First-principles data

When the reaction CO* → C* + O* on Si-terminated tetragonal WSi2(112) precovered with 14.5 Si per nm² (1.24 nm² cell) is calculated with harmonic transition-state theory on r²SCAN+rVV10//rev-vdW-DF2 (remark: the same calculation in rev-vdW-DF2 missed its lab check on clean surfaces' barriers; the surface itself rearranges; the search may have missed a lower arrangement of the layer), the log10 of the forward rate constant in s⁻¹ (200 °C) is 9.3, the log10 of the forward rate constant in s⁻¹ (300 °C) is 9.9, the log10 of the forward rate constant in s⁻¹ (400 °C) is 10.4 and the log10 of the reaction probability per collision from the gas (300 °C) is 0.0.

When the reaction AlH3(N(CH3)3)* → AlH3* + N(CH3)3* on Mo(110) precovered with 5.3 I per nm² (1.12 nm² cell) is calculated with harmonic transition-state theory on r²SCAN+rVV10//rev-vdW-DF2 (remark: the same calculation in rev-vdW-DF2 missed its lab check on clean surfaces' barriers; it may split as it lands; the layer rearranges into a higher form than its reference, and a lower one may exist; no saddle, and the path may rise further; may be too fast, as any rise to the separated fragments isn't counted), the log10 of the forward rate constant in s⁻¹ (200 °C) is -3.6, the log10 of the forward rate constant in s⁻¹ (300 °C) is -0.5 and the log10 of the forward rate constant in s⁻¹ (400 °C) is 1.8.

We ran harmonic transition-state theory on RPBE//rev-vdW-DF2 on the reaction (CH3)2NNH2* → CH3N(CH2)NH2* + H* on Rh(111) precovered with 1.9 (EtCp) per nm² (1.57 nm² cell) (remark: may be too fast, as any rise to the separated fragments isn't counted) and found that its log10 of the forward rate constant in s⁻¹ (200 °C) is 3.1, its log10 of the forward rate constant in s⁻¹ (300 °C) is 4.9 and its log10 of the forward rate constant in s⁻¹ (400 °C) is 6.1.

We ran harmonic transition-state theory on optB88-vdW//rev-vdW-DF2 on the reaction Ru(C2H5)Cp(CO)2* + O* → Ru(CH3CH)Cp(CO)2* + OH* on Ru(10-15) precovered with 5.9 O per nm² (lateral cell area: 1.69 nm²) (remark: the same calculation in rev-vdW-DF2 missed its lab check on clean surfaces' barriers; the layer rearranges into a higher form than its reference, and a lower one may exist; the search may have missed a lower arrangement of the layer; may be too fast, as any rise to the separated fragments isn't counted) and found that its log10 of the forward rate constant in s⁻¹ (200 °C, per site at unit coverages) is -0.5, its log10 of the forward rate constant in s⁻¹ (300 °C, per site at unit coverages) is 1.8 and its log10 of the forward rate constant in s⁻¹ (400 °C, per site at unit coverages) is 3.5.